Simulation summary

1. VIr2Co (space group P4/mmm): DFT (PBEsol) electronic density of states near the Fermi level (within about 0.4 eV) 0.715 states/eV per atom
2. Rh7Ni2 (space group P-31m), Pt_Ni, sublattice concentration 1/6: DFT (PBEsol) electronic density of states near the Fermi level (within about 0.4 eV) 1.562 states/eV per atom, spin polarization ratio near the Fermi energy -0.89 %, maximum atom-resolved spin moment 0.386 Bohr magnetons
3. TiPd2 (space group I4/mmm): DFT-LDA electronic density of states near the Fermi level (within about 0.4 eV) 0.667 states/eV per atom
4. Tl2CuNiF6 (space group P4/mmm): DFT (PBEsol) (remark: not the ground state; doubtful) electronic density of states near the Fermi level (within about 0.4 eV) 0.384 states/eV per atom, spin polarization ratio near the Fermi energy -16.47 %, maximum atom-resolved spin moment 1.582 Bohr magnetons